First-principles data

formula & case & functional & length of the defect's C-Cu bond [Å] \\
\hline
monoclinic HfO2 & C–Cu complex (C_O–Cu_i), charge -1, at a 4-fold site of O, C1 symmetry & PBEsol at r2SCAN's lattice & 1.908 \\